Simulation summary

[r2SCAN] NaV₂O₄ (Pnma): net spin moment = 0.43 μ_B/atom
[r2SCAN] Pa₃NbS₄ (R3̄m) (remark: the magnetic order is undecided): net spin moment = 0.19 μ_B/atom
[HSEsol] MgInAlTe4 (I-4): net spin moment = 0.00 μ_B/atom
[r2SCAN] Rb₃(OH)₃·2H₂O (Pm): net spin moment = 0.00 μ_B/atom
[r2SCAN] Rb3CrS4 (Fmm2): net spin moment = 0.12 μ_B/atom
[r2SCAN] EuIrZn₂ (Cmcm): net spin moment = 0.00 μ_B/atom
[r2SCAN] MgAl₆P₆Te (Cmc2₁): net spin moment = 0.00 μ_B/atom
[r2SCAN+rVV10] demicheleite-(Br) (BiSBr) (Pnma): net spin moment = 0.00 μ_B/atom
[HSE06] RbCaSb (P4/nmm): net spin moment = 0.00 μ_B/atom
[r2SCAN+rVV10] ZrVF6 (Fm-3m): net spin moment = 0.00 μ_B/atom
[r2SCAN] V₂Co₁₀PdPt₃ (Pmm2): net spin moment = 0.93 μ_B/atom
[r2SCAN] ScMnNi2Sb2 (I-42d): net spin moment = 0.69 μ_B/atom